Computed values

At the HISS + one-dimensional multiphonon theory with HSE06 coupling level, a vacancy of Be in wurtzite BeO (P63mc) (net spin 1 μB at charge -1 and 0 μB at charge -2) (remark: from an extrapolated curve; other routes probably dominate; such values missed their lab check badly, and real capture can be far faster) shows a direct multiphonon capture cross-section at 300 K (hole capture at charge -2) of 2.7e-17 cm².
According to DD-PBE0 on HSE06 geometries, a Co substitutional on Ga (CoGa) in cubic gallium arsenide (charge -1, spin 3/2, about Td symmetry, nucleus: Ga with 4 As at 2.43 to 2.46 Å, 3.98 Å from the atom with the most spin, mean of 12 alike) has a net spin on the atom (in its Voronoi cell) of 0.013 electrons.
According to r2SCAN + a Boltzmann size-effect model, CaNiIn4 (Cmcm) ((010) top surface, current in that plane and perpendicular to [100], single crystal with fully diffuse surfaces) (remark: not checked against measurements; its bulk resistivity comes from a calculation that missed its lab check) has a square-wire resistivity at 295 K (5 nm wide) of 48.0 μΩ cm, a square-wire resistivity at 295 K (10 nm wide) of 32.0 μΩ cm and a square-wire resistivity at 295 K (20 nm wide) of 23.4 μΩ cm.
According to r²SCAN, a Ga atom (neighbours O at 1.84, 1.85 and 1.97 Å; nearest metal In at 2.99 Å; 2.13 Å from the defect) with the most spin in its sphere at an O vacancy with one H 3.1 Å away (charge 0; as a hydroxyl; the missing O was bonded to 1 In and 2 Ga; the metals nearest to the vacant site are Ga at 1.5 Å, Ga at 1.5 Å, Ga at 3.0 Å, In at 3.0 Å and In at 3.4 Å) in amorphous In-Ga mixed oxide with a molar In-to-Ga ratio of 1:5 (remark: a learned potential made the glass; this form is never the stable one in HSE06) has a net s spin on the atom (in its PAW sphere) of 0.191 electrons, a net p spin on the atom (in its PAW sphere) of 0.146 electrons and a net d spin on the atom (in its PAW sphere) of -0.003 electrons.
At the HSE06 ΔSCF on r2SCAN geometries level, an O atom (of a hydroxyl; neighbours Zn at 1.96 Å (which has 4 O), Zn at 2.06 Å (4 O), In at 2.24 Å (5 O); H at 0.979 Å; 0.98 Å from the defect) at interstitial H (charge -1; as a hydroxyl; nearest metals Zn at 2.2 Å, In at 2.3 Å, In at 2.4 Å, In at 2.6 Å and Zn at 2.7 Å) in amorphous In-Zn mixed oxide with a molar In-to-Zn ratio of 2:1 (remark: a learned potential made the glass; it may ionize in a larger cell; metals trap two of the electrons, and in HSE06 such forms are almost never as stable as charge +1; includes a lasting rearrangement of the glass; without the cell's charged background, about 0.2 eV higher per unit of positive charge) shows a core-level O 1s binding-energy shift (relative to its element's mean in the defect-free film) of 1.65 eV.
At the optB88-vdW//rev-vdW-DF2 level, the reaction Ni(cyclo[CCHCHCHCH])* → Ni* + cyclo[CCHCHCHCH]* on Ni/Si-terminated NiSi(010) (axes b < a < c) (remark: the same calculation in rev-vdW-DF2 missed its lab check; the saddle has no imaginary mode on a rigid slab) shows an activation barrier from the adsorbed reactant of 0.43 eV.
According to DFT-LDA, a SnSSe (Se-Sn-S from the bottom) on HfSe2 bilayer as its top layer slides from the AbC AbC into the AbC BcA stacking (stacking sequence read from the bottom up, capital letters denote anions, lattice-matched by strain) (remark: not checked against measurements; the LDA lacks long-range dispersion) has an interlayer binding energy (in AbC AbC stacking) of 13.06 meV/Å².
According to harmonic transition-state theory on r2SCAN+rVV10//rev-vdW-DF2, Co(CH2CHCH2)(CO)3(ads) → Co(CH2CHCH2)(CO)2(ads) + CO(ads) on CoSi(100) (Co/Si termination, Co precoverage 20.5 nm⁻²) (simulation cell of 1.56 nm² in the surface plane) (remark: the same calculation in rev-vdW-DF2 missed its lab check on clean surfaces' barriers; the energy of spin polarization is rev-vdW-DF2's; the barrier may be far too high, as the top wasn't joined to the reactant; no saddle, as the path falls straight to the products; the slab's lower magnetic state isn't used; may be too fast, as any rise to the separated fragments isn't counted) has a log10 of the reaction probability per collision from the gas (300 °C) of 0.0.